First-principles data

crystal & functional & remark & result \\
\hline
P-3m1 ZrS2(0001) on I4/mcm SrS2(100) & r²SCAN+rVV10 & - & work of interfacial separation 0.466 J m⁻²; shortest interatomic distance across the interface 2.84 Å; interface dipole Δ 0.651 eV \\
boron phosphide (111)B/indium nitride (11$\bar{2}$0) stack & r²SCAN+rVV10 & - & work of interfacial separation 2.22 J m⁻²; shortest interatomic distance across the interface 1.34 Å; interface dipole Δ 0.261 eV \\
copper indium sulfide (110)/neodymium aluminate (10$\bar{1}$4) stack & r²SCAN+rVV10 & - & work of interfacial separation 0.732 J m⁻²; shortest interatomic distance across the interface 2.01 Å; interface dipole Δ 0.896 eV \\
niobium(110) on beryllium oxide (10$\bar{1}$0) & r²SCAN+rVV10 & this method failed a lab check: a work of adhesion's change between two substrates & work of separation (WoS) 1.04 J m⁻²; adhesion work (no more than twice the surface energy of the metal) 1.04 J m⁻²; wetting angle 126 degrees \\